First-principles data

Formula	Space group	Method	Formation enthalpy [eV/atom]
orthorhombic Rh4CuAl3	Pmmm, No. 47	DFT (PBEsol)	-0.82
trigonal ordered K0.5Na0.5CuTe	P-3m1, No. 164	HSE06 hybrid DFT	-0.72